{"compound": "a-InGaZnO₄ surface at a coverage of 6.9 OH/nm²", "system": "band of the antisymmetric deformation of CH3 bonded to C (mixed with the scissor of CH2 bonded to C and N; 4 modes per cell) at the reacting site before the step O-H* + O-SiH2(NEt2)* → (O)2SiH2* + HNEt2 (earlier: SiH2(NEt2)2 binds at O-H and loses NEt2 as HNEt2), A_cell = 1.2 nm²", "method": "r2SCAN+rVV10", "remark": "one small patch, and a learned potential made the glass", "contrib. of named motion to band [%]": 77}
{"compound": "bare Mo(110) surface", "system": "band of the in-plane vibration of H bonded to three Mo (mixed with the up-and-down vibration of H bonded to three Mo; the higher in wavenumber of 2 such; one mode per cell) at the reacting site after the step NMe2* → MeN=CH2* + H* (earlier: NMe2 is adsorbed alone), A_cell = 1.1 nm²", "method": "r2SCAN+rVV10", "remark": "the product may have lower forms", "contrib. of named motion to band [%]": 59}
{"compound": "α-cristobalite SiO2(101) with 4.9 single silanols per nm²", "system": "band of the symmetric Ru-C stretch of CH bonded to two C and Ru (one mode per cell) at the reacting site before the step O-Ru(C5H5)* + H2O + H2O → O-Ru(OH)* + CpH + H2O (earlier: RuCp2 binds at O-H and loses Cp as CpH), 1.6 nm² cell", "method": "r2SCAN+rVV10", "remark": "less sure, as it couples to atoms that were held", "contrib. of named motion to band [%]": 67}
{"compound": "clean germanium (100) surface with p(2×2) dimer buckling", "system": "band of the torsion of CH3 bonded to N (4 modes per cell) at the reacting site after the step Hf(NEtMe)4 → Hf(NEtMe)3* + NEtMe*, A_cell = 1.3 nm²", "method": "r2SCAN+rVV10", "remark": "the product may have lower forms", "contrib. of named motion to band [%]": 38}
{"compound": "a-Al₂O₃ surface at a coverage of 7.2 OH/nm²", "system": "band of the bend of OH bonded to Al (mixed with the antisymmetric Al-O stretch of OH bonded to three Al; the lower in wavenumber of 2 such; one mode per cell), A_cell = 1.1 nm²", "method": "r2SCAN+rVV10", "remark": "one small patch, and a learned potential made the glass; less sure, as it couples to atoms that were held", "contrib. of named motion to band [%]": 51}
{"compound": "pristine m-HfO₂(1̄11) surface", "system": "band of the rock of CH3 bonded to N (the higher in wavenumber of 2 such; one mode per cell) at the reacting site after the step SiMe3(NMe2) → SiMe3* + NMe2*, A_cell = 1.3 nm²", "method": "r2SCAN+rVV10", "remark": "the product may have lower forms", "contrib. of named motion to band [%]": 76}
{"compound": "2×1-reconstructed (100) face of silicon with one hydrogen atom chemisorbed on every dimer atom", "system": "band of the Ir-Si stretch of Si bonded to Ir and three Si (mixed with the motion of the slab's own bonds; one mode per cell) at the reacting site after the step Si-H* + Ir(acac)3 → Si-Ir(acac)2* + Hacac, A_cell = 1.2 nm²", "method": "r2SCAN+rVV10", "remark": "the product may have lower forms; less sure, as it couples to atoms that were held", "contrib. of named motion to band [%]": 60}
{"compound": "hydroxylated (111) surface of bixbyite In₂O₃ with a bridging OH density of 3.4 nm⁻²", "system": "band of the antisymmetric Hf-Cl stretch of Cl bonded to Hf (mixed with the antisymmetric In-O stretch of O bonded to Hf and three In; the higher in wavenumber of 2 such; one mode per cell) at the reacting site after the step O-H* + HfCl4 → O-HfCl3* + HCl, A_cell = 1.8 nm²", "method": "r2SCAN+rVV10", "remark": "the product may have lower forms; less sure, as it couples to atoms that were held", "contrib. of named motion to band [%]": 45}
{"compound": "bare Al(111) surface", "system": "band of the skeletal bend at C bonded to Al and O (mixed with the skeletal bend at Al bonded to 9 Al and C; one mode per cell) at the reacting site after the step Ru(dmbd)(CO)3 → Ru(dmbd)(CO)2* + CO* (dmbd = 2,3-dimethylbutadiene), A_cell = 1.1 nm²", "method": "r2SCAN+rVV10", "remark": "the product may have lower forms", "contrib. of named motion to band [%]": 66}
{"compound": "(0001)-oriented β-Si₃N₄ with 6.0 NH₂ and 6.0 NH surface species per nm²", "system": "band of the wag of NH2 bonded to Si (one mode per cell) at the reacting site before the step N-Hf(NH2)(NMe2)2* + NH3 → N-Hf(NH2)2(NMe2)* + HNMe2 (earlier: Hf(NMe2)4 binds at N-H and loses NMe2 as HNMe2, then NH3 replaces the grafted group's NMe2 with NH2, releasing HNMe2), A_cell = 1.5 nm²", "method": "r2SCAN+rVV10", "remark": "less sure, as it couples to atoms that were held", "contrib. of named motion to band [%]": 69}
{"compound": "bare (101̄0) facet of GaN", "system": "band of the umbrella of CH3 bonded to N (mixed with the antisymmetric deformation of CH3 bonded to N; antisymmetric deformation of CH3 bonded to Si; the higher in wavenumber of 2 such; one mode per cell) at the reacting site after the step SiMe3(NMe2) → SiMe3* + NMe2*, A_cell = 1.0 nm²", "method": "r2SCAN+rVV10", "remark": "the product may have lower forms", "contrib. of named motion to band [%]": 48}
{"compound": "bare Ag(111) surface", "system": "band of the antisymmetric deformation of CH3 bonded to N (mixed with the antisymmetric deformation of CH3 bonded to Si; the lower in wavenumber of 2 such; 2 modes per cell) at the reacting site after the step SiMe3(NMe2) → SiMe3* + NMe2*, A_cell = 1.2 nm²", "method": "r2SCAN+rVV10", "remark": "the product may have lower forms", "contrib. of named motion to band [%]": 62}
{"compound": "bare Co(0001) surface", "system": "band of the bend of CH bonded to two C (the 2nd highest in wavenumber of 3 such; one mode per cell) at the reacting site after the step aniline → NHPh* + H* (aniline dissociates at a bond to H), A_cell = 0.8 nm²", "method": "r2SCAN+rVV10", "remark": "the product may have lower forms", "contrib. of named motion to band [%]": 67}
{"compound": "bare Ir(111)", "system": "band of the skeletal bend at CH bonded to two C and Ir (mixed with the Ir-C stretch of CH bonded to two C and Ir; the 2nd highest in wavenumber of 4 such; one mode per cell) at the reacting site after the step RuCp2 → Ru(C5H5)* + C5H5*, 1.0 nm² cell", "method": "r2SCAN+rVV10", "remark": "the product may have lower forms", "contrib. of named motion to band [%]": 69}
{"compound": "hydroxylated tetragonal SrTiO3(001), SrO-ended, with 3.3 OH that bridge two Sr and 3.3 lattice OH per nm²", "system": "band of the bend of OH bonded to two Sr (mixed with the Ti-O stretch of OH bonded to two Sr and Ti; skeletal bend at OH bonded to two Sr and Ti; 5 modes per cell), 1.2 nm² cell", "method": "r2SCAN+rVV10", "remark": "the real surface's full reconstruction is left out", "contrib. of named motion to band [%]": 68}
{"compound": "AlN(10-10), with one NH2 on each top Al and one H on each top N", "system": "band of the N-C stretch of CH3 bonded to N (mixed with the C-C stretch of CH3 bonded to C; the 2nd highest in wavenumber of 3 such; one mode per cell) at the reacting site after the step N-H* + Hf(NEtMe)4 → N-Hf(NEtMe)3* + HNEtMe, 0.9 nm² cell", "method": "r2SCAN+rVV10", "remark": "noisy force constants; the product may have lower forms", "contrib. of named motion to band [%]": 43}
{"compound": "bare Ru(0001)", "system": "band of the rock of CH3 bonded to C (mixed with the wag of CH2 bonded to C and Zn; the 2nd highest in wavenumber of 4 such; one mode per cell) at the reacting site before the step ZnEt* → Zn* + Et* (earlier: ZnEt2 dissociates at its bond to Et), 1.0 nm² cell", "method": "r2SCAN+rVV10", "contrib. of named motion to band [%]": 48}
{"compound": "otherwise H-passivated (112̄0) surface of 4H-SiC", "system": "band of the bend of SiH bonded to three C (mixed with the motion of the slab's own bonds; skeletal bend at C bonded to four Si; the 3rd highest in wavenumber of 3 such; one mode per cell) at the reacting site after the step SiH4(g) → SiH3* + H* (at two bonded surface atoms (bare Si and bare C)), A_cell = 1.1 nm²", "method": "r2SCAN+rVV10", "remark": "the product may have lower forms; less sure, as it couples to atoms that were held", "contrib. of named motion to band [%]": 22}
{"compound": "TiN(111) (1 ML NH on the next-layer N sites)", "system": "band of the bend of NH bonded to three Ti (mixed with the symmetric Ti-N stretch of NH bonded to three Ti; Ti-N stretch of NH bonded to three Ti; the 2nd highest in wavenumber of 3 such; 10 modes per cell), A_cell = 0.9 nm²", "method": "r2SCAN+rVV10", "remark": "an idealized termination; less sure, as it couples to atoms that were held", "contrib. of named motion to band [%]": 74}